Computed values

Task: estimate the LAK on r²SCAN geometries result for a Ga atom (bonded to 4 O; 3.63 Å from the defect) at interstitial H (charge +1; as a hydroxyl; nearest metals Ga at 2.5 Å, Ga at 2.5 Å, In at 2.7 Å, In at 2.7 Å and In at 3.0 Å) in amorphous InGaZnO4 (cooled at 3 K/ps) (remark: such values missed their lab check; a learned potential made the glass).
Answer: C_Q (e²qQ/h) of ⁷¹Ga 15.3 MHz